DFT results

tetragonal CaZnO2 in I4_1/amd, #141 was studied in SevenNet-0 (machine-learned potential), where its softest optical mode frequency at q = 0 (negative if unstable) equals -117.3 cm⁻¹.
Within PET-OMat-S+D3(BJ) (machine-learned potential), BAl2P2As in I-4m2 is found to have a softest optical mode frequency at q = 0 (negative if unstable) of 94.76 cm⁻¹, a mean phonon thermal conductivity κph at a temperature of 300 K of 26.82 W/m-K, a lattice thermal conductivity perpendicular to the c axis at 300 K of 31.80 W/m-K and a κl,avg (300 K, no isotope scattering) of 26.97 W/m-K.
Within DFT (PBEsol), ZrWAlC in P-6m2 is found to have a softest optical mode frequency at q = 0 (negative if unstable) of 63.75 cm⁻¹, a phonon resistivity ρph perpendicular to c at T = 300 K of 55.18 uOhm cm, a phonon-induced electrical resistivity in the c direction at 300 K of 114.8 uOhm cm and an electron mean free path at 300 K of 2.467 nm.
dolomite (CaMgC2O6) (at 6 GPa) was studied in DFT (PBEsol), where its softest optical mode frequency at q = 0 (negative if unstable) equals 134.9 cm⁻¹, its mean phonon thermal conductivity κph at a temperature of 300 K equals 7.449 W/m-K, its lattice thermal conductivity perpendicular to the c axis at 300 K equals 7.884 W/m-K, its c-axis phonon thermal conductivity κph at T = 300 K equals 6.578 W/m-K and its κl,avg (300 K, no isotope scattering) equals 7.488 W/m-K. As measured, CaMgC2O6 (dolomite, R-3) at ambient pressure has a thermal conductivity of 5.3 W/(m K) (at Earth-surface temperature), a thermal conductivity of 4.7 W/(m K) (single crystal, in the basal plane, 298 K) and a thermal conductivity of 4.3 W/(m K) (single crystal, along c, 298 K).